Calculated properties

Compound  System  Method  Remark  Result
gallium arsenide  pair made of a missing arsenic atom and hydrogen in an interstitial position, charge state 0, Cs symmetry  HSE06 at r2SCAN's lattice  the cell may be too small  H-Ga bond distance at the defect in the 64-site cell with one k-point 1.566 angstrom
gallium phosphide  pair made of oxygen replacing phosphorus and hydrogen in an interstitial position, 0 charge state, C_3v configuration  PBEsol at r2SCAN's lattice  the cell may be too small  H-Ga bond distance at the defect in the 64-site cell with one k-point 1.549 angstrom; O-H bond distance at the defect in the 64-site cell with one k-point 1.921 angstrom